| Crystal | Space group | Case | Theory | Calculated Eg [eV] | experiment |
|---|---|---|---|---|---|
| δ-AlHO2 | Pmn2_1 | - | mBJ | 7.86 | - |
| InGa3S4 | P3m1 | - | DFT-PBEsol | 1.14 | - |
| Hg2SeTe | P-4m2 | +1.8% shear strain between [110] and [001] | DFT-r2SCAN | 0.00 | - |
| Na3Bi2 | C2/c | - | DFT (LDA) | 0.00 | - |
| hexagonal Ge2Sb2Te5 | P-3m1 | -2.4% biaxial strain in the (0001) plane | HSE06@PBE | 0.43 | unstrained Ge2Sb2Te5 (hexagonal, P-3m1): optical gap = 0.5 eV |
| Al2Ge3Li2O12Si | P1 | -1.6% uniaxial strain along [100] | HSE06@PBE | 5.50 | - |
| GeN4O2Si2Ti | P1 | +2% uniaxial strain along [010] | HSEsol | 3.98 | - |
| Lu4PdGe8 | Pmm2 | at 5 GPa | LDA+SOC | 0.00 | - |